ZrWGe (Pnma), (001) surface, 12.4 Å film
functional: HSEsol+SOC
calculated band gap: 0.00 eV

Na4LiI5 (Immm), (001) surface, 11.2 Å film
functional: WC
calculated band gap: 3.32 eV

Mo$_{2}$NbNi$_{2}$Ti$_{7}$ (I4mm)
functional: HSEsol
calculated band gap: 0.00 eV

(100)-oriented AuRhZr surface (I4mm), 8.5-Å-thick slab
functional: MGGAC
calculated band gap: 0.00 eV

AgCaCuSi$_{2}$, film with its surfaces parallel to the (100) planes, ≈8 Å thick, Ag → Pd substitution at the outermost Ag sites
functional: HISS
calculated band gap: 0.00 eV

(001)-oriented GeN$_{2}$Sr surface (P2$_{1}$/c), 13.1-Å-thick slab
functional: HSE06 hybrid DFT
calculated band gap: 2.52 eV

MoNbSe$_{3}$Te (Pmn2$_{1}$), nanosheet, thickness of 2 layers
functional: MS-PBEl
calculated band gap: 0.00 eV

AgPd$_{5}$Sc$_{4}$ (P4/mmm)
functional: rev-vdW-DF2
calculated band gap: 0.00 eV

BrH$_{2}$Lu (R-3m), nanosheet, 1L nanosheet
functional: r2SCAN+D3(BJ)
calculated band gap: 1.92 eV

(0001)-oriented InMg$_{2}$Ru surface (P6$_{3}$/mmc), 4.2-Å-thick slab
functional: HSE06 hybrid DFT
calculated band gap: 0.00 eV

AsGaIn$_{3}$Sb$_{3}$ (Pm)
functional: HISS+SOC
calculated band gap: 0.40 eV

(100)-oriented HgSSe$_{2}$Zn$_{2}$ surface (I-4m2), 8.0-Å-thick slab
functional: HSE06 hybrid DFT
calculated band gap: 1.92 eV